r2SCAN predicts that orthorhombic GaFe2 (Pnma, No. 62) has a ρλ along the worst axis of 15.3 ×10⁻¹⁶ Ω m² and a spin polarisation of the current of 75 %.
r2SCAN predicts that monoclinic ZrHfLaN3 (P21/m, No. 11) has a ρλ along the worst axis of 33.7 ×10⁻¹⁶ Ω m².
r2SCAN gives monoclinic Al5In (C2/m, No. 12) a ρλ along the worst axis of 6.80 ×10⁻¹⁶ Ω m².
r2SCAN predicts that orthorhombic ZrHf2Ge (Cmcm, No. 63) has a ρλ along the worst axis of 38.4 ×10⁻¹⁶ Ω m².
r2SCAN gives Ca3Pd7Ge4 (C2/m) a ρλ along the worst axis of 28.1 ×10⁻¹⁶ Ω m².
r2SCAN predicts that tetragonal Au4AgPd4 (I4/mmm, No. 139) has a ρλ along the worst axis of 11.6 ×10⁻¹⁶ Ω m².
r2SCAN gives C14 Co3Mo2Si a ρλ along the worst axis of 14.5 ×10⁻¹⁶ Ω m² and a spin polarisation of the current of 2 %.
r2SCAN gives tetragonal SnPd2LaSb (P4/nmm, No. 129) a ρλ along the worst axis of 41.2 ×10⁻¹⁶ Ω m².
r2SCAN gives orthorhombic Am3Si4 (Immm, No. 71) a ρλ along the worst axis of 42.5 ×10⁻¹⁶ Ω m² and a spin polarisation of the current of 19 %.
r2SCAN gives Ag6Ga2Al3 (R-3m) a ρλ along the worst axis of 16.2 ×10⁻¹⁶ Ω m².
r2SCAN predicts that monoclinic InMnLi2S4 (P2/m, No. 10) has a ρλ along the worst axis of 78.0 ×10⁻¹⁶ Ω m² and a spin polarisation of the current of 100 %.
r2SCAN gives monoclinic SnGaInAu3 (P21/m, No. 11) a ρλ along the worst axis of 14.3 ×10⁻¹⁶ Ω m².
r2SCAN gives orthorhombic TiZr (Pmc21, No. 26) a ρλ along the worst axis of 50.9 ×10⁻¹⁶ Ω m².
r2SCAN predicts that tetragonal Zn3IrTi4 (P4/mmm, No. 123) has a ρλ along the worst axis of 55.5 ×10⁻¹⁶ Ω m².
r2SCAN predicts that tetragonal Al4NiSc2Si2 (I4/mmm, No. 139) has a ρλ along the worst axis of 67.6 ×10⁻¹⁶ Ω m².
r2SCAN gives monoclinic Ga3CaGe (Cm, No. 8) a ρλ along the worst axis of 42.4 ×10⁻¹⁶ Ω m².
r2SCAN gives Sc6In5Ga (Cmmm) a ρλ along the worst axis of 18.5 ×10⁻¹⁶ Ω m².
r2SCAN predicts that MoFeIr2 (I4/mmm) has a ρλ along the worst axis of 8.93 ×10⁻¹⁶ Ω m² and a spin polarisation of the current of -7 %.
r2SCAN gives MgNbPd2 (P4/mmm) a ρλ along the worst axis of 15.2 ×10⁻¹⁶ Ω m².
r2SCAN predicts that rhombohedral Ga2ZnMgSc4 (R-3m, No. 166) has a ρλ along the worst axis of 23.3 ×10⁻¹⁶ Ω m².
r2SCAN predicts that rhombohedral AlCs2Te3O12 (R-3m, No. 166) has a ρλ along the worst axis of 127 ×10⁻¹⁶ Ω m² and a spin polarisation of the current of -100 %.
r2SCAN+rVV10 gives monoclinic Ba3PAt2 (C2/m, No. 12) a ρλ along the worst axis of 50.2 ×10⁻¹⁶ Ω m².
r2SCAN predicts that monoclinic IrNi2 (C2/m, No. 12) has a ρλ along the worst axis of 14.9 ×10⁻¹⁶ Ω m² and a spin polarisation of the current of 24 %.
r2SCAN gives LaPt3Si (P4mm) a ρλ along the worst axis of 15.4 ×10⁻¹⁶ Ω m².